Compound  Space group  Case  Functional  Remark  Result
3C-gallium monophosphide  -  point defect Be$_{\mathrm{Ga}}$, charge -1, atom: P with 1 Be at 2.21 Å and 3 Ga at 2.35 Å, 2.2 Å from the defect  r²SCAN ΔSCF  such values missed their lab check, which had only other elements; one k-point can split like atoms by about 0.3 eV  P 2p XPS chemical shift relative to the defect-free host -0.56 eV; initial-state P 2p binding-energy shift with respect to the pristine crystal -0.61 eV; screening contribution to the P 2p binding-energy shift with respect to the pristine crystal 0.05 eV
HfSiO4  I41/amd  P on Si's site next to Y on Hf's site, charge -2, atom: P with 3 O at 1.57 to 1.59 Å and 1 Si at 2.30 Å, part of the defect  r²SCAN ΔSCF  such values missed their lab check, which had only other elements  P 2p XPS chemical shift vs. P on the Si site (q = +1) -3.16 eV; initial-state contribution to the P 2p core-level shift relative to substitutional P on the Si site in charge state +1 -2.86 eV; final-state contribution to the P 2p core-level shift relative to P on the Si site in charge state +1 -0.30 eV
4H-carborundum  P6$_{3}$mc  P$_{\mathrm{C}}$-Sc$_{\mathrm{Si}}$ complex, 4H polytype, charge 0, on the C site with 4 Si at 1.89 Å and the Si site with 4 C at 1.88 to 1.89 Å, atom: P with 3 Si at 2.14 Å and 1 Sc at 2.43 Å, part of the defect  PBEsol ΔSCF on r²SCAN geometries  such values missed their lab check, which had only other elements  P 2p XPS chemical shift vs. P on the Si site (q = +1) -3.76 eV